Calculated properties

The reaction Si-CH3 + H2O → Si-OH + CH4 of one molecule with one Si-CH3 bond in organosilicate glass (SiCOH) with CH3/Si = 1/3 (Si₃₀C₁₀O₅₅H₃₀ model) (scissile bond of 1.83 Å chosen to give a low-energy product, attacked Si center bearing 3 O and 1 C, departing C bearing 3 H and 1 Si, angled 109°, 112° and 113° from that bond) was studied in r2SCAN+rVV10 (remark: this method missed its lab check on reaction energies; the glass is a bond-switching model), where its ΔE_rxn (vs. free molecule + empty glass, by-product removed to the gas phase, negative = favourable) equals -1.43 eV.